Calculated properties

[HSE06] beta-gallia, pair made of carbon at the oxygen position and fluorine at the oxygen position (C_O–F_O), in its lowest form at each charge (remark: its two charges lie on unlike sites or axes; not checked against measurements): transition level above valence band (+1/-1) = 3.14 eV, pressure coefficient of the transition level's height above the valence band (+1/-1) = 15 meV/GPa, pressure coefficient of the transition level's depth below the conduction band (+1/-1) = 31 meV/GPa
[HSE06] zinc-blende Si0.5Ge0.5, fluorine in an interstitial position (F_i), an ordered alloy, net spin 0 μB at charge +1 and 1 μB at charge 0 (remark: the same atoms are lower as another defect; one charge is never the lowest (negative U)): transition level above valence band (+1/0) = 0.84 eV, transition level below conduction band (+1/0) = 0.26 eV
[r²SCAN] zinc-blende InP (space group F-43m), Cu on In's site, in its lowest form at each charge: transition level above valence band (-1/-2) = 0.54 eV, pressure coefficient of the transition level's height above the valence band (-1/-2) = 5 meV/GPa, pressure coefficient of the transition level's depth below the conduction band (-1/-2) = 81 meV/GPa
[HSE06] Cu on Pd's site in free-standing monolayer PdSe2 (pentagonal) (remark: such values missed their lab check): transition level above valence band (+1/0) = 0.21 eV, transition level below conduction band (+1/0) = 2.00 eV, transition level relative to the vacuum level (+1/0) = -5.76 eV, transition level above valence band (0/-1) = 1.98 eV, transition level below conduction band (0/-1) = 0.23 eV, transition level relative to the vacuum level (0/-1) = -3.99 eV
[G₀W₀@r²SCAN + r²SCAN relaxation energies] 3C-carborundum, lanthanum at the carbon position (La_C) (remark: not converged with the cell's size; less sure for a partly filled d or f shell; an unsure finite-size correction; a charge may not be stable; a doubtful quasiparticle; not checked against measurements): transition level above valence band (+2/+1) = 1.98 eV
[rev-vdW-DF2] substrate-free 1L 2H-WS2 containing an intralayer W interstitial (remark: the same atoms are lower as another defect; such values missed their lab check): transition level above valence band (+1/0) = -0.03 eV, transition level below conduction band (+1/0) = 1.90 eV, transition level relative to the vacuum level (+1/0) = -5.96 eV, transition level above valence band (0/-1) = 2.15 eV, transition level below conduction band (0/-1) = -0.29 eV, transition level relative to the vacuum level (0/-1) = -3.78 eV
[HSE06] orthorhombic germanium monoselenide, tantalum at the germanium position (Ta_Ge) (remark: spin-orbit coupling matters here, and is left out; less sure for a partly filled d or f shell; a charge may not be stable): transition level above valence band (-1/-2) = 1.34 eV, transition level below conduction band (-1/-2) = 0.03 eV
[DD-RSH-CAM] ZnInGaO4 (space group R3m), interstitial Cr (remark: a lower state may be missing; less sure for a partly filled d or f shell; the host's gap may be too wide; the guest may have taken a host atom's site; this method missed its lab check): transition level above valence band (+4/+3) = 1.22 eV, transition level below conduction band (+4/+3) = 3.25 eV
[r²SCAN+rVV10 with HSE06 band edges + a hydrogenic model with r²SCAN's band mass] AlSb (aluminium antimonide) (space group F-43m), silicon at the antimony position (Si_Sb) (remark: spin-orbit coupling matters here, and is left out; this method missed its lab check): transition level above valence band (0/-1) = 0.06 eV, transition level below conduction band (0/-1) = 1.70 eV
[r²SCAN] cubic yttrium(III) oxide (space group Ia-3), pair made of hydrogen in an interstitial position and hydrogen in an interstitial position (H_i–H_i), in its lowest form at each charge (remark: the pair may not be bound; not checked against measurements): transition level above valence band (+2/0) = 2.33 eV, pressure coefficient of the transition level's height above the valence band (+2/0) = -2 meV/GPa, pressure coefficient of the transition level's depth below the conduction band (+2/0) = 29 meV/GPa
[HSE06] rhombohedral barium titanium oxide (space group R3m), lanthanum at the titanium position (La_Ti) (remark: less sure for a partly filled d or f shell; the host's gap is unsure; not checked against measurements): transition level above valence band (0/-1) = 0.57 eV, transition level below conduction band (0/-1) = 3.72 eV
[DD-r²SCAN] β-trisilicon tetranitride (space group P63/m), rhenium at the silicon position (Re_Si), net spin 2 μB at charge -5 and 1 μB at charge -6 (remark: an unsure charge correction): transition level above valence band (-5/-6) = 6.21 eV, transition level below conduction band (-5/-6) = 0.74 eV
[HSE06] rutile magnesium difluoride, oxygen at the fluorine position (O_F) (remark: the carriers may be the host's own; a charge may not be stable; the host's gap may be too narrow; not checked against measurements): transition level above valence band (+1/0) = 1.36 eV, transition level below conduction band (+1/0) = 8.10 eV
[r²SCAN with HSE06 band edges] wurtzite AlN (space group P63mc), W on Al's site (remark: spin-orbit coupling matters here, and is left out; less sure for a partly filled d or f shell; the host's gap may be too narrow): transition level above valence band (-1/-2) = 5.17 eV, transition level below conduction band (-1/-2) = 0.43 eV
[HSE06] monolayer 1T-SnS2 (free-standing) containing O2_S (remark: such values missed their lab check): transition level above valence band (+2/0) = 0.57 eV, transition level below conduction band (+2/0) = 1.95 eV, transition level relative to the vacuum level (+2/0) = -6.87 eV
[r²SCAN] m-HfO2, Tc substitutional on Hf, total magnetic moment 2 μB for q = +1 and 3 μB for q = 0 (remark: this method missed its lab check): transition level above valence band (+1/0) = 1.43 eV, transition level below conduction band (+1/0) = 3.15 eV
[HSE06] wurtzite cadmium(II) selenide, ruthenium at the cadmium position (Ru_Cd) (remark: spin-orbit coupling matters here, and is left out; less sure for a partly filled d or f shell; a charge may not be stable): transition level above valence band (+2/+1) = 0.43 eV, transition level below conduction band (+2/+1) = 1.15 eV, transition level above valence band (+1/0) = 0.65 eV, transition level below conduction band (+1/0) = 0.94 eV
[HSE06] an adatom of Co on free-standing monolayer h-BN (remark: such values missed their lab check): transition level above valence band (+1/0) = 1.92 eV, transition level relative to the vacuum level (+1/0) = -4.64 eV, transition level above valence band (0/-1) = 4.92 eV, transition level relative to the vacuum level (0/-1) = -1.65 eV
[DD-r²SCAN] diamond-cubic germanium, pair made of the vacancy and fluorine in an interstitial position (V_Ge–F_i), net spin 1 μB at charge 0 and 2 μB at charge -1 (remark: the spin is unsure): transition level above valence band (0/-1) = 0.25 eV, transition level below conduction band (0/-1) = 0.45 eV
[rev-vdW-DF2] an adatom of Cu on free-standing monolayer 2H-MoS2 (remark: depends on the cell's size; such values missed their lab check): transition level above valence band (0/-1) = 2.03 eV, transition level below conduction band (0/-1) = -0.30 eV, transition level relative to the vacuum level (0/-1) = -4.13 eV
[DD-RSH-CAM] YAl3N4 (space group Cm), copper at the yttrium position (Cu_Y), an ordered alloy (remark: not converged with the cell's size; less sure for a partly filled d or f shell; this method missed its lab check): transition level above valence band (+4/+2) = 1.05 eV, transition level below conduction band (+4/+2) = 3.21 eV
[r²SCAN+rVV10+SOC] Ga substituting for Sn in free-standing monolayer 1T-SnSe2 (remark: such values missed their lab check): transition level above valence band (+2/+1) = -0.17 eV, transition level below conduction band (+2/+1) = 1.25 eV, transition level relative to the vacuum level (+2/+1) = -6.47 eV, transition level above valence band (+1/-1) = 0.42 eV, transition level below conduction band (+1/-1) = 0.66 eV, transition level relative to the vacuum level (+1/-1) = -5.88 eV
[DD-PBE0 on r²SCAN geometries] single Ga impurity atom in H-free SiOC glass with 9% C, mean over cells' lowest sites (remark: not checked against measurements; the glass is a bond-switching model): transition level above valence band (+1/0) = 4.88 eV
[r²SCAN] interstitial O in amorphous In-Ga-Zn oxide (In:Ga:Zn = 3:1:1), at a site where it rests at charge 0 as a peroxide ion, with O bonded to In at 2.16 Å, In at 2.26 Å, In at 2.42 Å, and O bonded to In at 2.23 Å, In at 2.30 Å, In at 2.35 Å (remark: a learned potential made the glass; not checked against measurements, and a related check on crystals missed; one site in one model): transition level above valence band (0/-2) = 0.96 eV